Na4H2O2BrCl [Pm]
functional: CAM-B3LYP
min. optical phonon freq. at Γ (imag. as negative): 67.05 cm⁻¹

NbSSe [P3m1]
functional: rVV10
min. optical phonon freq. at Γ (imag. as negative): 10.89 cm⁻¹

YScInN3 [P3m1]
functional: r2SCAN
min. optical phonon freq. at Γ (imag. as negative): 106.8 cm⁻¹
orientation-averaged phonon thermal conductivity at 300 K: 10.03 W/m·K
lattice thermal conductivity perpendicular to the c axis at 300 K: 11.01 W/m·K
c-axis κ_lat at 300 K: 8.091 W/m·K
mean κ_lat of the monoisotopic crystal at T = 300 K: 10.04 W/m·K

Ba2CoGa [R3m]
functional: PET-OMat-S (machine-learned potential)
min. optical phonon freq. at Γ (imag. as negative): 42.06 cm⁻¹

NiZnSi [P42/mmc]
functional: SevenNet-0 (machine-learned potential)
min. optical phonon freq. at Γ (imag. as negative): -80.52 cm⁻¹

AgSeF6 [Fm-3m], on the lattice of AgTeF6
functional: PET-MAD-S 1.6 (machine-learned potential)
min. optical phonon freq. at Γ (imag. as negative): 57.58 cm⁻¹

rhombohedral WS2, -2.4% [1-100] uniaxial strain
functional: optB88-vdW
min. optical phonon freq. at Γ (imag. as negative): 289.4 cm⁻¹

VNO2F6 [Cmmm]
functional: PET-OMat-S+D3(BJ) (machine-learned potential)
min. optical phonon freq. at Γ (imag. as negative): 56.13 cm⁻¹

RbTlCuAuI4 [C2]
functional: HSE12s
min. optical phonon freq. at Γ (imag. as negative): 19.56 cm⁻¹

KRhF6 [R-3], at 15 GPa
functional: PET-OMat-S (machine-learned potential)
min. optical phonon freq. at Γ (imag. as negative): 171.4 cm⁻¹

In2Al3P2Sb3 [R3m], pressure: 1 GPa
functional: PET-OMat-S (machine-learned potential)
min. optical phonon freq. at Γ (imag. as negative): 30.64 cm⁻¹

ordered V5In0.5Ga0.5 [C2/m], ε_biax = -1% in the (100) plane
functional: PET-OMAD-S (machine-learned potential)
min. optical phonon freq. at Γ (imag. as negative): 81.41 cm⁻¹

SrCu2SiS3Se [P1], ε_biax = -0.8% in the (001) plane
functional: PBEsol
min. optical phonon freq. at Γ (imag. as negative): 34.96 cm⁻¹
mean clamped-ion dielectric constant: 7.111
directionally averaged long-wavelength refractive index: 2.667

RbKLiTiOF5 [Imm2]
functional: r2SCAN
min. optical phonon freq. at Γ (imag. as negative): 104.3 cm⁻¹

Sr4SeS2Te [Pmmm]
functional: r2SCAN
min. optical phonon freq. at Γ (imag. as negative): 56.59 cm⁻¹

WCr2 [Fd-3m]
functional: PBEsol
min. optical phonon freq. at Γ (imag. as negative): 95.27 cm⁻¹

In3Al2N2P3 [R3m], +1.2% [1-100] uniaxial strain
functional: r2SCAN
min. optical phonon freq. at Γ (imag. as negative): 42.97 cm⁻¹

WRh3 [Pm-3m]
functional: PET-OMat-S (machine-learned potential)
min. optical phonon freq. at Γ (imag. as negative): 94.82 cm⁻¹

Y3RhZn2 [P4/mmm]
functional: MACE-MPA-0 (machine-learned potential)
min. optical phonon freq. at Γ (imag. as negative): 59.20 cm⁻¹

LaCu4In [F-43m], ε_biax = +2% in the (001) plane
functional: PBEsol
min. optical phonon freq. at Γ (imag. as negative): 97.22 cm⁻¹

MgCd2ZnTe4 [P-42m]
functional: PBEsol
min. optical phonon freq. at Γ (imag. as negative): 34.38 cm⁻¹

rock-salt CdO, ε_biax = +2.4% in the (001) plane, all other strains zero
functional: PBEsol
min. optical phonon freq. at Γ (imag. as negative): 195.2 cm⁻¹

Cu6Zn2N [Fm-3m]
functional: PBEsol
min. optical phonon freq. at Γ (imag. as negative): 97.34 cm⁻¹
e-ph coupling constant: 0.660
electron mean free path at 300 K: 3.322 nm

Au2SnSb [R-3m], ε_biax = +0.75% in the (11-20) plane
functional: PBEsol
min. optical phonon freq. at Γ (imag. as negative): 77.72 cm⁻¹